| Formula | Space group | Case | Theory | Remark | Isotropic hyperfine constant a(²⁹Si) [MHz] | Silicon-29 dipolar hyperfine coupling constant (A∥ − A_iso)/2 [MHz] |
|---|---|---|---|---|---|---|
| Si | - | complex formed by substitutional S and substitutional Au, charge +1, spin 1, about C3v symmetry, nucleus: Si with 4 Si at 2.33 to 2.36 Å, 3.81 Å from the atom with the most spin, mean of 3 alike | PBEsol on HSE06 geometries | the ground state is unsure; the isotropic part lacks core polarization | 1.90 | -0.54 |
| 3C-SiC | F-43m | Au on Si's site, 3C polytype, charge +1, spin 1, about C1 symmetry, nucleus: Si with 4 C at 1.87 to 1.88 Å, 1.87 Å from the atom with the most spin | HSE06 | the ground state is unsure; the isotropic part lacks core polarization | 10.4 | 0.14 |
| beta-Si3N4 | P63/m | Tc on Si's site, charge +2, spin 1/2, about Cs symmetry, nucleus: Si with 4 N at 1.71 to 1.78 Å, 3.02 Å from the atom with the most spin, mean of 2 alike | r²SCAN on HSE06 geometries | the isotropic part lacks core polarization | -19.4 | -2.20 |